DFT results

With revPBE, we obtain for cubic Laves phase ZrV$_2$ a magnetic moment of 0.0 μB/atom. With HSE06 hybrid DFT, we obtain for cubic elpasolite Cs$_2$KMnF$_6$ a magnetic moment of 0.4 μB/atom. In experiments on FeGe (P213), the saturation moment per atom is 0.5 μB (B20, bulk, field-saturated helimagnet). Calculations on B20 FeGe (P213) with BLYP yield a magnetic moment of 0.6 μB/atom. With r2SCANh, we obtain for Ti$_2$Ga (P6$_3$/mmc) a magnetic moment of 0.3 μB/atom. With B3LYP, we obtain for Gd(NO$_3$)(OH)$_2$ (P2$_1$) (remark: in its own antiferromagnetic order) a magnetic moment of 0.0 μB/atom. With optB86b-vdW, we obtain for Th3P4-type Nd$_3$Te$_4$ (remark: 4f moments left out) a magnetic moment of 0.0 μB/atom. In the lab, CuFe2O4 (phase not stated) shows a saturation moment per atom of 0.186 μB (0 K, annealed at 360 °C). Calculations on inverse spinel CuFe2O4 (Imma) with r2SCAN+D3 (remark: D3 may have made this false) yield a magnetic moment of 0.1 μB/atom. With optB88-vdW, we obtain for tetragonal CsO$_2$ a magnetic moment of 0.3 μB/atom. With HSE06 hybrid DFT, we obtain for A15 Ti$_3$Ir (Pm$\bar{3}$n) a magnetic moment of 0.3 μB/atom. With DFT (PBE), we obtain for K2EuSiSe5 (P21/c) (remark: in its own antiferromagnetic order) a magnetic moment of 0.0 μB/atom. Calculations on B2 ZrCo (Pm$\bar{3}$m) with vdW-DF3-opt2 (remark: in its own antiferromagnetic order) yield a magnetic moment of 0.0 μB/atom. With DFT (PBE), we obtain for Fe$_7$C$_3$ (Pnma) a magnetic moment of 1.2 μB/atom. With rVV10, we obtain for B2 RuGa (Pm-3m) a magnetic moment of 0.0 μB/atom. Calculations on C15 TaCo$_2$ (Fd$\bar{3}$m) with DFT (PBEsol) yield a magnetic moment of 0.2 μB/atom. With r2SCAN+D3, we obtain for wolframite-type MnMoO$_4$ (P2/c) (remark: D3 may have made this false; in its own antiferromagnetic order) a magnetic moment of 0.0 μB/atom. Calculations on Ba2YCu4O8 (Cmmm) with DFT-LDA yield a magnetic moment of 0.0 μB/atom.